Computed values

Crystal; Symmetry; Method; Volume [Å³/atom]
GeSi5; C2/m; GFN1-xTB (tight binding); 22.4